{"formula": "Na3PuV2S6", "sg": "C2/m", "xc": "r²SCAN", "band centre from the valence band top (filled shells, S 3p) [eV]": -3.21}
{"formula": "GeAsP", "sg": "P2_1", "xc": "r2SCAN+rVV10", "band centre from the valence band top (filled shells, As 4p) [eV]": -3.20, "electrons per atom (filled shells, P 3p)": 3.5, "band centre from the valence band top (filled shells, P 3p) [eV]": -3.23}
{"formula": "Sr5Sn2Sb6", "sg": "Pbam", "xc": "r2SCAN+rVV10", "band centre from the valence band top (filled shells, Sb 5p) [eV]": -1.95}
{"formula": "Ba3LaInS6", "sg": "R-3c", "xc": "r2SCAN+rVV10", "band centre from the valence band top (filled shells, In 5s) [eV]": -5.76, "electrons per atom (filled shells, In 5p)": 1.7, "electrons per atom (filled shells, S 3p)": 5.1, "band centre from the valence band top (filled shells, S 3p) [eV]": -1.27}
{"formula": "Cs3Eu2Cl9", "sg": "P-3m1", "xc": "r2SCAN+rVV10", "band centre from the valence band top (filled shells, Cl 3p) [eV]": -1.29}
{"formula": "CsPa2Br8", "sg": "P-1", "xc": "r2SCAN+rVV10", "band centre from the valence band top (filled shells, Br 4p) [eV]": -3.77}
{"formula": "CdAlAsSe", "sg": "R3m", "xc": "r2SCAN+rVV10", "band centre from the valence band top (filled shells, As 4p) [eV]": -2.12, "electrons per atom (filled shells, Se 4p)": 5.0, "band centre from the valence band top (filled shells, Se 4p) [eV]": -2.49}
{"formula": "TlScP2S6", "sg": "Fdd2", "xc": "r2SCAN+rVV10", "band centre from the valence band top (filled shells, S 3p) [eV]": -2.36}